Nb2GaP (space group R-3m, no. 166) was studied in DFT (PBEsol), where its calculated band gap equals 0.00 eV.

Zn3Se2Te (space group C222, no. 21) was studied in mTASK, where its calculated smallest direct gap equals 2.635 eV.

Within SOGGA, Hg2Be4S3Se3 (space group P3m1, no. 156) is found to have a hole mass (harmonic mean over directions) of 0.619 m_e, a shear modulus (Hill average) of 34.79 GPa, a Young's modulus (Hill average) of 90.06 GPa, an elastic constant C11 of 108.4 GPa and an elastic constant C12 of 46.35 GPa.

Within HSE06+D3, Bi4Sb2Se3 (space group P-3m1, no. 164) (at the lattice parameters of Bi4As2Se3) (remark: without LO-TO splitting) is found to have a highest zone-center phonon of 175 cm⁻¹.

Y2ZrCu3 (space group P-3m1) was studied in DFT (PBEsol), where its volume equals 18.9 Å³ per atom.

Within WC, TaRuRhGa (space group F-43m, no. 216) is found to have a density of states within about 0.2 eV of the Fermi level of 0.957 states/eV per atom and a mean Fermi velocity of 2.411 10⁵ m/s.

Within rev-vdW-DF2, Ca2SnTe3 (space group P-3m1) is found to have a formation energy of -1.25 eV per atom.

Within PET-OMAD-S (machine-learned potential), SnGe3 (space group I-42d) is found to have a lowest optical phonon at the zone centre (negative if imaginary) of 51.98 cm⁻¹.

Within PET-OMat-S (machine-learned potential), Ti2WRu (space group Fm-3m, no. 225) is found to have a formation energy of -0.28 eV per atom.

Si3C (space group Pmn21, no. 31) (-1.5% equibiaxial strain in (100), other strain components zero) was studied in AM05, where its calculated band gap equals 0.00 eV.

BeZn4Se2Te3 (space group Cm, no. 8) (at 2 gigapascals) was studied in MACE-MPA-0 (machine-learned potential), where its volume equals 24.9 Å³ per atom.

Within DFT (PBEsol), BaSrFe2S6 (space group Fm-3m, no. 225) is found to have an elastic constant C44 of 23.16 GPa, a largest spin moment on one atom of 2.620 μB, a Poisson's ratio (Hill average) of 0.350, a longitudinal speed of sound in a polycrystal of 4.861 km/s, a transverse speed of sound in a polycrystal of 2.332 km/s and an elastic Debye temperature of 290.2 K.

Within HSE06 hybrid DFT, FrAuS (space group Cmcm, no. 63) is found to have a calculated band gap of 2.28 eV.

L21 HfPd2Sn ((001)-plane biaxial strain: -0.8%) was studied in r2SCAN meta-GGA, where its density equals 11.99 g/cm³, its mean distance to the nearest neighbour equals 2.842 Å, its shortest distance from Hf to its first shell of neighbours equals 2.842 Å, its longest distance from Hf to its first shell of neighbours equals 2.842 Å and its strain normal to the (001) plane equals 1.726 %.

Within DFT (PBEsol), α-titanium (under uniaxial strain of +1% in the [11-20] direction, other dimensions fixed) is found to have a lowest optical phonon at the zone centre (negative if imaginary) of 128.6 cm⁻¹.

SrNiAuCd (space group R3m, no. 160) (at the lattice parameters of SrNiAuZn) was studied in HSE06 hybrid DFT, where its density of states within about 0.2 eV of the Fermi level equals 0.317 states/eV per atom and its mean Fermi velocity equals 7.242 10⁵ m/s.